Computed values

Cs3PS3 (R3m); MS0; conduction-band effective mass 0.88 m0
Au2In3Sn (R3m); rev-vdW-DF2 (remark: doubtful: it includes the strain energy of another functional's geometry); formation energy per atom -0.18 eV per atom
MnPb2 (I4/mcm); PET-OMat-S (machine-learned potential) (remark: not the ground state); elastic modulus C44 20.13 GPa; frequency of the highest optical mode at Γ in the computed cell 146.4 cm^-1; Hill-averaged Poisson ratio 0.267; polycrystalline longitudinal sound velocity 2.624 km s⁻¹; polycrystalline transverse sound velocity 1.481 km s⁻¹; Debye characteristic temperature from elastic data 170.1 K
MgV2O6 (magnesium metavanadate) (C2/m), -2.4% uniaxial strain along [100]; PBEsol (remark: doubtful: a label or description may not fit the structure that was computed); softest optical mode frequency at q = 0 (negative if unstable) 106.0 cm^-1; direction-averaged optical dielectric constant 4.182
As3La3LuSb3Y2 (Cm); HSE06; DOS near E_F (about ±0.4 eV) 0.094 states/eV per atom
AcK2S4Sb (P2/m); r2SCAN+SOC; formation energy per atom -1.48 eV per atom
LaSCl (lanthanum sulfide chloride) (Pnma); HISS+SOC; calculated band gap 3.02 eV
chalcopyrite cadmium tin phosphide; PBEsol; G_H 30.16 GPa; Hill Young's modulus E_H 78.34 GPa; elastic modulus C11 91.06 GPa; elastic modulus C12 51.70 GPa; elastic modulus C13 52.25 GPa
Au3Cu2In (P-6m2); r2SCAN; volumetric mass density 13.95 g/cc; mean nearest-neighbour (NN) spacing 2.717 Å; lattice parameter a 2.948 Å; length of lattice vector c 13.17 Å; average distance from the Au site to its 12 nearest neighbors 2.899 Å
HfSi (P63/mmc); r2SCAN; ρλ along the c-axis 35.71 10⁻¹⁶ Ω m²; total energy with respect to the Cmcm structure 642.3 meV/atom
F (fluorine) (R-3m), at 1.5 GPa; RS-DDH; calculated minimum vertical band gap 9.604 eV
AlTa2 (P6_3/mmc); HSE06; softest optical mode frequency at q = 0 (negative if unstable) 54.84 cm^-1
AlFLi2O2 (P-3m1); PBEsol (remark: without LO-TO splitting); highest optical phonon frequency at Γ 766 cm^-1
ordered Ge0.75Sn0.25Te (I-42m); r2SCAN (remark: doubtful: it relaxed to a cell whose proportions differ from the given one's by over 8%); calculated band gap 0.00 eV
PdSiV (P6_3/mmc); vdW-DF-cx; DOS near E_F (about ±0.2 eV) 1.017 states/eV per atom; spin polarisation near the Fermi level 23.26 %; largest on-site spin moment 0.323 μ_B
AlO6Pb2Ta (Pmm2); PBEsol (remark: without LO-TO splitting); highest optical phonon frequency at Γ 736 cm^-1